First-principles data

In the lab, CoV2O4 (spinel, Fd-3m) shows a saturation moment per atom of 0.171 μB. According to DFT (r2SCAN), cobalt vanadium oxide (CoV2O4) [I41/amd] has a net magnetic moment μ of 0.0 μB per atom.

According to DFT (PBE), MnO [R-3m] (-3% biaxial strain in the (0001) plane, other dimensions held) has a net magnetic moment μ of 0.0 μB per atom.

According to PBE+rVV10L, Fe6PtNi intermetallic [P4/mmm] has a net magnetic moment μ of 2.2 μB per atom.

According to DFT (PBE), tungsten vanadium oxide (WVO4) [Pmn21] (ε_biax = +3% in the (010) plane) has a net magnetic moment μ of 0.3 μB per atom.